Calculated properties

crystal & case & method & remark & energy relative to 0.5 rock-salt SrO + 0.5 rock-salt BaO [meV per formula unit] \\
\hline
(110) SrO/BaO superlattice in the rock-salt structure & 2:2 cation layers per repeat, no external stress & LDA & not checked against measurements & 41.6 \\